DFT results

We ran r2SCAN+rVV10 on Mo(C6H6)2 adsorbed on a full inhibitor layer of bis(dimethylamino)dimethylsilane (bound by SiMe2(NMe2)2 + H* → SiC4H12N* + C2H7N; 2.1 per nm²) on amorphous SiO2 with 4.1 OH per nm² (1.45 nm² cell) (remark: one patch of a glass that a learned potential made; the slab has a lower form) and found that its shortest distance from the molecule's C to an inhibitor's H is 2.52 Å, its height of the precursor's Mo relative to the undisturbed layer's topmost non-H atom is 1.1 Å and its total Bader charge of the adsorbed molecule is 0.01 e.
We ran r2SCAN+rVV10 on (benzene)(1,3-cyclohexadiene)ruthenium adsorbed on a full inhibitor layer of acetic acid (bound by AcOH → C2H3O2* + ½ H2; 7.6 per nm²), less one molecule per cell, on clean Ru(0001) (1.57 nm² cell) and found that its shortest distance from the molecule's C to an inhibitor's H is 2.62 Å, its height of the precursor's Ru relative to the undisturbed layer's topmost non-H atom is 3.6 Å and its total Bader charge of the adsorbed molecule is 0.01 e.
We ran r2SCAN+rVV10 on bis(cyclopentadienyl)dimethylhafnium adsorbed on a full inhibitor layer of trimethoxy(propyl)silane (bound by Si(nPr)(OMe)3 → SiC5H13O2* + CH2O* + ½ H2; 2.0 per nm²) on clean W(110) (1.48 nm² cell) and found that its shortest distance from the molecule's C to an inhibitor's H is 2.62 Å, its height of the precursor's Hf relative to the undisturbed layer's topmost non-H atom is 0.8 Å and its total Bader charge of the adsorbed molecule is 0.01 e.
We ran r2SCAN+rVV10 on bis(ethylcyclopentadienyl)ruthenium adsorbed on a full inhibitor layer of butylphosphonic acid (bound by BuPO3H2 + OH* → PC4H10O3* + H2O; 5.6 per nm²) on Cu2O(100) with 5.6 bridging OH per nm² (a model of copper's native oxide) (1.43 nm² cell) (remark: crowded by its periodic images) and found that its shortest distance from the molecule's C to an inhibitor's H is 2.70 Å, its height of the precursor's Ru relative to the undisturbed layer's topmost non-H atom is 3.7 Å and its total Bader charge of the adsorbed molecule is 0.01 e.